With PBEsol, we obtain for HfAl2SrO6 (R32) (at 4.5 GPa) a change in volume of -2.282 %.
With PBE, we obtain for Al2LuLaO6 (I-42m) (at 1.5 GPa) a change in volume of -0.775 %.
Calculations on Cd4CuAs3 (P-6m2) (at 1.5 GPa) with PBEsol yield a change in volume of -2.902 %.
With r2SCAN, we obtain for TaAlSr2O6 (P4/mmm) (at 4 GPa) a change in volume of -2.037 %.
With PBEsol, we obtain for ordered GaP0.5As0.5 (P3m1) (at 1.5 GPa) a change in volume of -1.845 %.
Calculations on Pb3C2Ge (P3m1) (at 1 GPa) with LDA yield a change in volume of -1.841 %.
With PBE, we obtain for 2H-CuYO2 (at 3 GPa) a change in volume of -2.489 %.
With PBE, we obtain for Cd2AsCl (R-3m) (at 4 GPa) a change in volume of -7.598 %.
Calculations on hcp Tc (P63/mmc) (at 5 GPa) with PBEsol yield a change in volume of -1.458 %.
Calculations on HgCdSTe (R3m) (at 1 GPa) with PBEsol yield a change in volume of -1.980 %.
With PBE+D3(BJ), we obtain for AlB2As3 (P-6m2) (at 2 GPa) a change in volume of -4.033 %.
With PBEsol, we obtain for ScInN2 (R-3m) (at 12 GPa) a change in volume of -5.289 %.